First-principles data

B2GP-PLYP-D3(BJ)//ωB97X-D3(BJ) gives the gas-phase electron-impact dissociative ionization e + MoCl2(NH2) → MoCl2⁺ + NH2 + 2e (remark: not checked against measurements) a 0 K thermochemical threshold energy of 12.26 eV.
B2GP-PLYP-D3(BJ)//ωB97X-D3(BJ) gives the Mo(NH2)⁺ + O + 2e⁻ channel in electron ionization of gaseous MoO(NH2) (remark: not checked against measurements) a 0 K thermochemical threshold energy of 13.48 eV.
PBE0-D3(BJ)//ωB97X-D3(BJ) gives the AlBr⁺ + O + 2e⁻ channel in electron ionization of gaseous AlOBr (remark: not checked against measurements) a 0 K thermochemical threshold energy of 13.12 eV.
r2SCAN-D4//ωB97X-D3(BJ) predicts that the gas-phase dissociative ionization e⁻ + MoO2Cl(OMe) → MoO2(OMe)⁺ + Cl + 2 e⁻ (remark: not checked against measurements) has a 0 K thermochemical threshold energy of 12.93 eV.
ωB97M-V//ωB97X-D3(BJ) gives the gas-phase dissociative ionization e⁻ + Ta(NtBu)Cl → Ta(NtBu) + Cl⁺ + 2 e⁻ (remark: not checked against measurements; spin-contaminated) a 0 K thermochemical threshold energy of 17.51 eV.
ωB97M-V//ωB97X-D3(BJ) gives the gas-phase dissociative electron attachment e⁻ + C2F5CN → C2F5⁻ + CN (parent molecule: pentafluoropropionitrile) (remark: not checked against measurements) a 0 K thermochemical threshold energy of 3.04 eV.
PBE0-D3(BJ)//ωB97X-D3(BJ) predicts that the gas-phase ion-pair formation e⁻ + WSCl2 → WSCl⁺ + Cl⁻ + e⁻ (remark: not checked against measurements; a ground state's spin is unsure) has a 0 K thermochemical threshold energy of 9.29 eV.
B2GP-PLYP-D3(BJ)//ωB97X-D3(BJ) gives the gas-phase dissociative ionization e⁻ + Ti(OiPr)4 → Ti(OiPr)3 + OiPr⁺ (rearranged) + 2 e⁻ (remark: not checked against measurements) a 0 K thermochemical threshold energy of 9.95 eV.
PBE0-D3(BJ)//ωB97X-D3(BJ) gives the gas-phase ion-pair formation e⁻ + GaMe2(SiH3) → GaMe2⁺ + SiH3⁻ + e⁻ (remark: not checked against measurements) a 0 K thermochemical threshold energy of 7.48 eV.
r2SCAN-D4//ωB97X-D3(BJ) gives the gas-phase dissociative ionization e⁻ + As(tBu)Cl2 → AsCl2⁺ + tBu + 2 e⁻ (remark: not checked against measurements) a 0 K thermochemical threshold energy of 10.84 eV.
CCSD(T)//ωB97X-D3(BJ) gives dissociative electron attachment to gas-phase AlH(vinyl) yielding C2H3⁻ and neutral AlH (remark: not checked against measurements) a 0 K thermochemical threshold energy of 1.63 eV.
r2SCAN-D4//ωB97X-D3(BJ) gives the gas-phase dissociative electron attachment e⁻ + HfCl(OEt) → HfCl⁻ + OEt (remark: not checked against measurements; the spin-orbit correction may lower a closed shell slightly too much; a structure keeps a stray imaginary mode) a 0 K thermochemical threshold energy of 4.67 eV.
CCSD(T)//ωB97X-D3(BJ) gives the gas-phase ion-pair formation e⁻ + 1-C4H8 → allyl⁺ + CH3⁻ + e⁻ (parent molecule: 1-butene, allyl: allyl radical) (remark: not checked against measurements) a 0 K thermochemical threshold energy of 11.20 eV.
B2GP-PLYP-D3(BJ)//ωB97X-D3(BJ) gives the gas-phase electron-impact dissociative ionization e + HfCl3(OAc) → HfCl3⁺ + OAc + 2e (remark: not checked against measurements) a 0 K thermochemical threshold energy of 13.50 eV.
B2GP-PLYP-D3(BJ)//ωB97X-D3(BJ) predicts that the gas-phase ion-pair formation e⁻ + GaMeI → GaMe⁺ + I⁻ + e⁻ (remark: not checked against measurements) has a 0 K thermochemical threshold energy of 6.62 eV.
r2SCAN-D4//ωB97X-D3(BJ) predicts that the gas-phase dissociative electron attachment e⁻ + InMe(SH) → In(SH)⁻ + CH3 (remark: not checked against measurements) has a 0 K thermochemical threshold energy of 0.23 eV.
PBE0-D3(BJ)//ωB97X-D3(BJ) predicts that gas-phase dissociative attachment (e + Ir(CO)(PH3) → PH3 + Ir(CO)⁻) (remark: not checked against measurements; includes a large, rough spin-orbit shift) has a 0 K thermochemical threshold energy of 0.68 eV.
B2GP-PLYP-D3(BJ)//ωB97X-D3(BJ) predicts that the gas-phase dissociative electron attachment e⁻ + V(NEtMe)2 → V(NEtMe) + NEtMe⁻ (remark: not checked against measurements) has a 0 K thermochemical threshold energy of 2.76 eV.
ωB97M-V//ωB97X-D3(BJ) gives the gas-phase dissociative electron attachment e⁻ + Zr(MeCp) → Zr⁻ + MeCp (remark: not checked against measurements; a ground state's spin is unsure; an atom's spin-orbit lowering may be too small) a 0 K thermochemical threshold energy of 3.59 eV.
B2GP-PLYP-D3(BJ)//ωB97X-D3(BJ) gives the gas-phase dissociative ionization e⁻ + Ga(NEtMe)2 → Ga(NEtMe) + NEtMe⁺ (rearranged) + 2 e⁻ (remark: not checked against measurements) a 0 K thermochemical threshold energy of 6.23 eV.
PBE0-D3(BJ)//ωB97X-D3(BJ) gives the gas-phase dissociative electron attachment e⁻ + Sn(nBu)Cl3 → Sn(nBu)Cl2 + Cl⁻ (remark: not checked against measurements) a 0 K thermochemical threshold energy of 0.20 eV.
r2SCAN-D4//ωB97X-D3(BJ) gives the loss of F⁻ from CF3CH2CHF2 on gas-phase electron attachment to leave neutral CF3CH2CHF (parent molecule: 1,1,1,3,3-pentafluoropropane) (remark: not checked against measurements) a 0 K thermochemical threshold energy of 1.64 eV.
B2GP-PLYP-D3(BJ)//ωB97X-D3(BJ) gives the loss of Cl⁻ from SiCl(SH) on gas-phase electron attachment to leave neutral Si(SH) (remark: not checked against measurements) a 0 K thermochemical threshold energy of 0.78 eV.
ωB97M-V//ωB97X-D3(BJ) predicts that the gas-phase electron-impact dissociative ionization IrOCl + e⁻ → O⁺ + IrCl + 2e⁻ (remark: not checked against measurements) has a 0 K thermochemical threshold energy of 18.72 eV.